Computed values

| Compound | Symmetry | Functional | Result |
|---|---|---|---|
| LaPtAgAl5 | Imm2 | r2SCAN | silver electric field gradient (EFG) asymmetry parameter 0.21 |
| La2CoIr | Amm2 | r2SCAN | cobalt electric field gradient (EFG) asymmetry parameter 0.78; principal component of the electric field gradient at the iridium site 20.4 ×10²¹ V/m²; iridium electric field gradient (EFG) asymmetry parameter 0.89 |
| Na2Ti2Sb2O | I4/mmm | r2SCAN | oxygen electric field gradient (EFG) asymmetry parameter 0.48 |
| Y2Rh2Ir3B4 | Fmmm | r2SCAN | rhodium electric field gradient (EFG) asymmetry parameter 0.69 |
| BaPtSb2 | Cmcm | r²SCAN+rVV10 | barium electric field gradient (EFG) asymmetry parameter 0.60; principal component of the electric field gradient at the platinum site 3.02 ×10²¹ V/m²; platinum electric field gradient (EFG) asymmetry parameter 0.21 |
| TlHgSbS3 | P21/m | r²SCAN+rVV10 | thallium electric field gradient (EFG) asymmetry parameter 0.13; principal component of the electric field gradient at the mercury site 52.5 ×10²¹ V/m²; mercury electric field gradient (EFG) asymmetry parameter 0.15; Hg quadrupolar coupling constant CQ (absolute value) 491 MHz; highest Hg NQR frequency 246 MHz |
| CaY3Ir | P2_1/m | r2SCAN | calcium electric field gradient (EFG) asymmetry parameter 0.15; principal component of the electric field gradient at the iridium site -23.4 ×10²¹ V/m²; iridium electric field gradient (EFG) asymmetry parameter 0.51 |
| LaTiPt2Cu | I-4m2 | r2SCAN | platinum electric field gradient (EFG) asymmetry parameter 0.96 |